Simulation summary

r2SCAN+rVV10 run on orthorhombic YGeTe4 (Cmc2_1) finished: electrons per atom (filled shells, Y 4d) = 2.1, electrons per atom (filled shells, Ge 4s) = 1.6, band centre from the Fermi level (filled shells, Ge 4s) = -7.76 eV, electrons per atom (filled shells, Ge 4p) = 2.4, electrons per atom (filled shells, Te 5s) = 1.8, band centre from the Fermi level (filled shells, Te 5s) = -10.70 eV
r²SCAN run on antiperovskite Mn3AgN (Pm-3m) finished: states at the Fermi level per eV per atom of its element (Mn 3d) = 0.30, states at the Fermi level per eV per atom of its element (Ag 4d) = 0.041, states at the Fermi level per eV per atom of its element (N 2p) = 0.097
r2SCAN+rVV10 run on orthorhombic LiCaBi (Pnma) finished: field gradient Vzz (Li) = 0.023 ×10²¹ V/m², field gradient's asymmetry (Li) = 0.41, quadrupole coupling size (Li) = 0.023 MHz, highest NQR line (Li) = 0.012 MHz, field gradient Vzz (Ca) = 0.91 ×10²¹ V/m², field gradient's asymmetry (Ca) = 0.35
r2SCAN+U run on monoclinic LaVF5 (C2/c) finished: hole mass (along c) = 2.5 m_e
r2SCAN shifted to the HSE06 gap run on tetragonal Sr2BiTaO6 (P4mm) finished: refractive index at 589 nm (across c) = 2.14, refractive index at 589 nm (along c) = 2.34
r²SCAN run on rhombohedral PaFeH6 (R-3m) finished: electron effective mass = 5.90 electron masses
HSE run on monoclinic Tl2NbBr4Cl2 (C2/m) finished: calculated least direct gap = 1.68 eV
HSE run on triclinic C10H8N2O (P-1) finished: calculated band gap = 3.2 eV
r2SCAN+rVV10 run on CsCl-type UBi finished: shear modulus = 28.5 GPa, Young's modulus = 75.8 GPa, Poisson ratio = 0.33, density = 13.2 g/cm³, hydrostatic bulk modulus = 75.1 GPa, universal anisotropy index = 0.03; vs observed: UBi (tetragonal): density = 13.6 g/cm³
r2SCAN+U+rVV10 run on monoclinic CsCoRhCl6 (C2) finished: site moments (Co) = 2.67 μB
r²SCAN run on tetragonal NbRuPtGa (I-4m2) finished: colour CIELAB (L*) = 79, colour CIELAB (a*) = -1, colour CIELAB (b*) = -1, colour CIELAB (C*) = 1
r²SCAN run on tetragonal La2Ni3RuSn4 (P-4m2) finished: mean Bader basin volume (La) = 22.3 Å³, mean Bader basin volume (Ni) = 16.8 Å³, mean Bader basin volume (Ru) = 21.6 Å³, mean Bader basin volume (Sn) = 22.4 Å³
r2SCAN+U run on Ca3Cu2Ni(PO4)4 (P21) finished: nearest neighbours (P–O) = 1.51 Å, nearest neighbours (Cu–O) = 1.89 Å, nearest neighbours (Ni–O) = 2.00 Å, nearest neighbours (Ca–O) = 2.29 Å
r2SCAN shifted to the HSE06 gap run on orthorhombic Cs2KCdF5 (Immm) finished: refractive index at long wavelengths = 1.50, electronic permittivity = 2.24, refractive index at 589 nm = 1.51, birefringence at long wavelengths = 0.009, birefringence at 589 nm = 0.010, Abbe number = 73
r2SCAN+rVV10 run on triclinic AgAtCl5 (P-1) finished: energy above hull = 40 meV/atom, density = 3.55 g/cm³, formation energy with spin-orbit coupling = -0.516 eV/atom
r²SCAN run on monoclinic Rh3Cu (C2/m) finished: reflectance (450 nm) = 73 %, reflectance (550 nm) = 79 %, reflectance (633 nm) = 80 %, reflectance (650 nm) = 80 %